DFT results

CsRbAg2HfSe4 in P2, No. 3 was studied in DFT-HSE06, where its theoretical minimum direct band gap equals 3.13 eV, its bandgap calculated with spin–orbit coupling (SOC) equals 2.66 eV and its theoretical smallest same-k valence-to-conduction gap with SOC equals 3.11 eV.